Simulation summary

Within r2SCANh, delafossite copper indium oxide (11-20) (5.0 Å thin film) is found to have a computed minimum direct band gap of 1.238 eV.

ordered NiSi0.5Ge0.5 (110) (No. 26) (8.7 Å thin film) was studied in DFT-PBE (remark: doubtful: it includes the strain energy of another functional's geometry), where its surface energy per unit area equals 1.34 J/m2.

magnesium metasilicate ilmenite (0001) (9.1 Å thin film) was studied in PBE+D3(BJ) (remark: doubtful: it includes the strain energy of another functional's geometry), where its surface energy per unit area equals 1.49 J/m2.

Within DFT-PBE, zinc blende ZnSe (110) (No. 216) (10.1 Å thin film) is found to have a nearest-neighbor distance averaged over all atoms of 2.442 Å, a geometric slab thickness excluding atomic radii of 8.435 Å and a minimum interatomic distance of 2.414 Å.